DFT results

Formula; System; Theory; Remark; Result
InGaZnO4 (R3m) with P on 11.1% of the In sites (1.4×10²¹ cm⁻³); crystal with Ga and Zn in separate layers, periodic array of neutral dopants, at the undoped r2SCAN lattice, third-lowest competing form, site symmetry m; r²SCAN; not checked against measurements; "energy relative to the preferred form with site symmetry m 0.96 eV; mean nearest-neighbor distance of P 1.788 Å; shortest nearest-neighbor distance of P 1.782 Å; longest nearest-neighbor distance of P 1.813 Å; displacement of P from the lattice site 0.02 Å"
β-Ga2O3 (C2/m) with P on 8.33% of the Ga sites (3.2×10²¹ cm⁻³); periodic array of neutral dopants, site beside 4 O, at the undoped r2SCAN lattice, lowest competing form, site symmetry m; r²SCAN; not checked against measurements; "energy relative to the preferred form with site symmetry m 0.16 eV; mean nearest-neighbor distance of P 1.865 Å; shortest nearest-neighbor distance of P 1.581 Å; longest nearest-neighbor distance of P 2.503 Å; displacement of P from the lattice site 0.07 Å"
anatase TiO₂ (I41/amd) doped with Cl on 1.56% of the O sites (9.1×10²⁰ cm⁻³); periodic array of neutral dopants, at the undoped r2SCAN lattice, a competing form, site symmetry mm2; r²SCAN; not checked against measurements; "energy relative to the preferred form with site symmetry m 0.12 eV; mean nearest-neighbor distance of Cl 2.338 Å; shortest nearest-neighbor distance of Cl 2.266 Å; longest nearest-neighbor distance of Cl 2.481 Å; displacement of Cl from the lattice site 0.44 Å"
β-Ga2O3 (C2/m) with Nb on 1.67% of the Ga sites (6.3×10²⁰ cm⁻³); periodic array of neutral dopants, site beside 6 O, at the undoped r2SCAN lattice, a competing form, moved to the site beside 4 O, site symmetry m; r²SCAN; not checked against measurements; "energy relative to the preferred form with site symmetry m 0.65 eV; mean nearest-neighbor distance of Nb 1.932 Å; shortest nearest-neighbor distance of Nb 1.865 Å; longest nearest-neighbor distance of Nb 1.974 Å; displacement of Nb from the lattice site 0.35 Å; magnetic moment per dopant 1 μB"